When an N atom (in C3H9NSi; bonded to 2 C and Si; accepting an H bond from O) of the adsorbed product of the step O-SiMe2(NMe2)* + H → O-SiMe(NMe2)* + CH4 (earlier: SiMe2(NMe2)2 binds at O-H and loses NMe2 as HNMe2) on α-cristobalite SiO₂(101) surface with 4.9 single silanol groups per nm² (adsorbed at an areal density of 0.61/nm²) is calculated with r2SCAN ΔSCF on r2SCAN+rVV10 geometries (remark: its lab check passed, but had no case like this; the product may have lower forms), the core-level N 1s binding energy (from the vacuum level of the adsorbate-free surface, calibrated to one measured line) is 404.56 eV. When a surface N atom (bonded to H and Si, and to Si of the adsorbate; donating an H bond to N; level with the adsorbate-free surface's top heavy atom) beside the adsorbed product of the step N-H* + SiMe3Cl → N-SiMe2Cl* + CH4 on NH₂/NH-terminated β-Si₃N₄(0001) with 6.0 NH₂ nm⁻² and 6.0 NH nm⁻² (adsorbed at an areal density of 0.67/nm²) is calculated with PBEsol ΔSCF on r2SCAN+rVV10 geometries (remark: its lab check passed, but had no case like this; the product may have lower forms), the core-level N 1s binding energy (from the vacuum level of the adsorbate-free surface, calibrated to one measured line) is 401.30 eV and the core-level N 1s binding-energy shift (relative to the substrate's own line) is 0.75 eV. When an N atom (bonded to N and O) of intact adsorbed N2O on amorphous Al₂O₃ bearing 7.2 fluorine atoms per square nanometer (adsorbed at an areal density of 0.90/nm²) is calculated with HSE06 ΔSCF on r2SCAN+rVV10 geometries (remark: its lab check passed, but had no case like this; one small patch, and a learned potential made the glass; the surface is metastable, as it has a lower form; less sure, as electrons probably drifted into a level that the hole pulls down), the core-level N 1s binding energy (from the vacuum level of the adsorbate-free surface, calibrated to one measured line) is 413.23 eV. We ran r2SCAN ΔSCF on r2SCAN+rVV10 geometries on a surface N atom (bonded to 3 Al, and to C of the adsorbate; level with the adsorbate-free surface's top heavy atom) beside intact adsorbed HCOOH on clean AlN(101̄0) (adsorbed at an areal density of 1.08/nm²) (remark: its lab check passed, but had no case like this; at best metastable, as a reacted form is lower) and found that its core-level N 1s binding energy (from the vacuum level of the adsorbate-free surface, calibrated to one measured line) is 401.61 eV, its core-level N 1s binding-energy shift (relative to the substrate's own line) is 0.50 eV, its initial-state part of the N 1s shift (relative to the substrate's own line) is 0.00 eV and its final-state (screening) part of the N 1s shift (relative to the substrate's own line) is 0.50 eV. We ran LAK ΔSCF on r2SCAN geometries on an added N atom (bonded to 1 Ti at 1.88 Å and 2 Hf at 2.10 to 2.12 Å; 2.1 Å into the amorphous HfO2 from the electrode's outer plane) at interstitial N (2.1 Å into the amorphous HfO2 from the electrode's outer plane) in a stack of HfO₂/SiO₂ (both amorphous) between (001)-oriented TiN electrodes with O added at an areal density of 1.7 nm⁻² (remark: atoms' shifts narrowly missed their lab check; one small model of the interface; includes a wider rearrangement of the stack) and found that its core-level N 1s binding energy (from the Fermi level, calibrated to one measured line) is 395.90 eV and its core-level N 1s binding-energy shift (relative to the mean line inside the electrode without the defect) is -1.21 eV. When an N atom (bonded to 2 H, and to 2 Ta of the surface) of intact adsorbed NH2 on TaN(100) (cubic, clean, distorted) (adsorbed at an areal density of 0.65/nm²) is calculated with RPBE ΔSCF on r2SCAN+rVV10 geometries (remark: its lab check passed, but had no case like this; the thin slab distorts; the surface is metastable, as it has a lower form; the slab is probably too thin, so it may be 0.4 eV off), the core-level N 1s binding energy (from the Fermi level, calibrated to one measured line) is 398.59 eV and the core-level N 1s binding-energy shift (relative to the substrate's own line) is 0.14 eV. When an N atom (in H5N2, which has no bond to the surface; bonded to 3 H and N; donating 2 H bonds to O) of reacted N2H4 (turned into H5N2 (with H from the slab, with no bond to the surface)) on O/TiN(111) (1 ML in bulk-continuation N sites, 1/3 of the O present as OH) (adsorbed at an areal density of 1.08/nm²) is calculated with RPBE ΔSCF on r2SCAN+rVV10 geometries (remark: its lab check passed, but had no case like this; an idealized termination; other products may be lower; a charge-transfer final state, so the main line may lie higher), the core-level N 1s binding energy (from the Fermi level, calibrated to one measured line) is 402.84 eV and the core-level N 1s binding-energy shift (relative to the substrate's own line) is 5.62 eV. We ran RPBE ΔSCF on r2SCAN+rVV10 geometries on an N atom (bonded to N and C, and to Ru of the surface) of intact adsorbed benzotriazole on Ru(0001), with a quarter layer of O in hcp hollows (2×2) (coverage 0.99 per nm²) (remark: its lab check passed, but had no case like this) and found that its core-level N 1s binding energy (from the Fermi level, calibrated to one measured line) is 399.05 eV. We ran PBEsol ΔSCF on r2SCAN+rVV10 geometries on an N atom (bonded to H and 2 C) of gaseous imidazole (isolated-molecule calculation) and found that its core-level N 1s binding energy (from the vacuum level, calibrated to one measured line) is 406.80 eV and its core-level N 1s binding-energy shift (relative to N bonded to 3 H in gaseous NH3) is 1.28 eV. We ran PBEsol ΔSCF on r2SCAN+rVV10 geometries on an N atom (bonded to 2 C and Ta, and to Ru of the surface; one of 2 alike) of intact adsorbed Ta(NMe2)5 on clean RuAl(110) (adsorbed at an areal density of 1.00/nm²) (remark: its lab check passed, but had no case like this; at best metastable, as a reacted form is lower) and found that its core-level N 1s binding energy (from the Fermi level, calibrated to one measured line) is 398.71 eV. We ran r2SCAN ΔSCF on r2SCAN+rVV10 geometries on an N atom (bonded to 2 C and Si; one of 4 alike) of gaseous tetrakis(dimethylamino)silane (Si(NMe2)4) (isolated-molecule calculation) and found that its core-level N 1s binding energy (from the vacuum level, calibrated to one measured line) is 403.56 eV, its core-level N 1s binding-energy shift (relative to N bonded to 3 H in gaseous NH3) is -1.96 eV, its initial-state part of the N 1s shift (relative to N bonded to 3 H in gaseous NH3) is -0.19 eV and its final-state (screening) part of the N 1s shift (relative to N bonded to 3 H in gaseous NH3) is -1.77 eV. We ran r2SCAN ΔSCF on an N atom (bonded to 1 N at 1.35 Å and 3 Ti at 1.94 to 2.20 Å; bonded to the added N; in the electrode's outer plane) at interstitial N (1.0 Å outside the electrode's outer plane) in a stack of amorphous Al₂O₃ layer between (001)-oriented TiN electrodes with an additional 5.2 oxygen atoms per square nanometre (remark: atoms' shifts narrowly missed their lab check; one small model of the interface; the stack has a lower, rebuilt form; includes a wider rearrangement of the stack; atoms move off their sites) and found that its core-level N 1s binding energy (from the Fermi level, calibrated to one measured line) is 397.95 eV and its core-level N 1s binding-energy shift (relative to the mean line inside the electrode without the defect) is 0.66 eV. We ran PBEsol ΔSCF on r2SCAN+rVV10 geometries on an N atom (bonded to 2 C and Si, and to Ti of the surface) of intact adsorbed SiMe2(NMe2)2 on pristine (001) facet of C54-type TiSi₂ (adsorbed at an areal density of 0.64/nm²) (remark: its lab check passed, but had no case like this; the thin slab distorts; the surface is metastable, as it has a lower form; the hole is probably overscreened in this small cell) and found that its core-level N 1s binding energy (from the Fermi level, calibrated to one measured line) is 400.00 eV. When an N atom (bonded to 3 Si, and to Hf of the surface) of intact adsorbed trisilylamine on hydroxylated monoclinic HfO₂(1̄11) surface (2.3 terminal OH/nm², 2.3 bridging OH/nm²) (adsorbed at an areal density of 0.76/nm²) is calculated with PBEsol ΔSCF on r2SCAN+rVV10 geometries (remark: its lab check passed, but had no case like this), the core-level N 1s binding energy (from the vacuum level of the adsorbate-free surface, calibrated to one measured line) is 402.48 eV. When an N atom (bonded to 2 H and C, and to Si of the surface; donating an H bond to Cl) of intact adsorbed BuNH2 on Si(100)-(2×1) with two Cl atoms per dimer, one at each end (adsorbed at an areal density of 0.85/nm²) is calculated with PBEsol ΔSCF on r2SCAN+rVV10 geometries, the core-level N 1s binding energy (from the vacuum level of the adsorbate-free surface, calibrated to one measured line) is 406.10 eV. When an N atom (in C5H15N2Si; bonded to 2 C and Si, and to Mo of the surface) of reacted SiMe2(NMe2)2 (split into C5H15N2Si (on Mo) and CH3 (on Mo)) on clean (110) surface of molybdenum (adsorbed at an areal density of 0.89/nm²) is calculated with r2SCAN ΔSCF on r2SCAN+rVV10 geometries (remark: its lab check passed, but had no case like this; other products may be lower), the core-level N 1s binding energy (from the Fermi level, calibrated to one measured line) is 399.11 eV. We ran r2SCAN ΔSCF on r2SCAN+rVV10 geometries on an N atom (bonded to 2 C and Zr, and to Ga of the surface) of intact adsorbed Zr(NMe2)4 on a-InGaZnO₄ (6.9 OH/nm²) (adsorbed at an areal density of 0.86/nm²) (remark: its lab check passed, but had no case like this; one small patch, and a learned potential made the glass; the surface is metastable, as it has a lower form; at best metastable, as a reacted form is lower) and found that its core-level N 1s binding energy (from the vacuum level of the adsorbate-free surface, calibrated to one measured line) is 403.38 eV. When an N atom (bonded to 2 C) of gaseous N,N'-diisopropylformamidine (HiPr-fmd) (isolated molecule) is calculated with PBEsol ΔSCF on r2SCAN+rVV10 geometries, the core-level N 1s binding energy (from the vacuum level, calibrated to one measured line) is 403.20 eV and the core-level N 1s binding-energy shift (relative to N bonded to 3 H in gaseous NH3) is -2.32 eV. We ran r2SCAN ΔSCF on r2SCAN+rVV10 geometries on a surface N atom (bonded to 3 Ga, and to Si of the adsorbate; 0.1 Å above the adsorbate-free surface's top heavy atom) beside reacted SiH2Cl2 (split into ClH2Si (on Ga and N) and Cl (on Ga)) on clean GaN(101̄0) (adsorbed at an areal density of 1.01/nm²) (remark: its lab check passed, but had no case like this; other products may be lower) and found that its core-level N 1s binding energy (from the vacuum level of the adsorbate-free surface, calibrated to one measured line) is 402.60 eV, its core-level N 1s binding-energy shift (relative to the substrate's own line) is 0.81 eV, its initial-state part of the N 1s shift (relative to the substrate's own line) is 0.44 eV and its final-state (screening) part of the N 1s shift (relative to the substrate's own line) is 0.37 eV. When an N atom (bonded to 2 C, and to W of the surface) of intact adsorbed pyridine on bare W(110) (coverage 0.88 per nm²) is calculated with r2SCAN ΔSCF on r2SCAN+rVV10 geometries (remark: its lab check passed, but had no case like this), the core-level N 1s binding energy (from the Fermi level, calibrated to one measured line) is 398.00 eV. We ran r2SCAN ΔSCF on r2SCAN+rVV10 geometries on an N atom (in C6H17N2OZr; bonded to 2 C and Zr, and to Zr of the surface) of the adsorbed product of the step O-Zr(NEtMe)3* + H2O → O-Zr(NEtMe)2(OH)* + HNEtMe (earlier: Zr(NEtMe)4 binds at O-H and loses NEtMe as HNEtMe) on ZrO₂(1̄11) (monoclinic, hydroxylated, bridging OH at 4.5 nm⁻²) (adsorbed at an areal density of 0.75/nm²) (remark: its lab check passed, but had no case like this; the product may have lower forms) and found that its core-level N 1s binding energy (from the vacuum level of the adsorbate-free surface, calibrated to one measured line) is 402.71 eV. When an N atom (bonded to 3 Si at 1.73 to 1.89 Å; 1.9 Å from the defect's centre; 0.9 Å into the 4H-SiC from the interface) at a Si dangling bond (backed by two C and one N) (charge -1; 0.4 Å into the 4H-SiC from the interface) in a stack of 4H-SiC(112̄0) surface covered with nitrided SiO₂ is calculated with r2SCAN ΔSCF on HSE06 geometries (remark: atoms' shifts narrowly missed their lab check; one small model of the interface), the core-level N 1s binding energy (from the valence band maximum of 4H-SiC, calibrated to one measured line) is 395.15 eV.